Computed values

crystal & symmetry & method & calculated band gap [eV] \\
\hline
CrRb$_2$BrCl$_3$ & #41 & hybrid DFT (HSE06) & 2.9 \\
VMnTl$_2$F$_6$ & #225 & hybrid DFT (HSE06) & 2.2 \\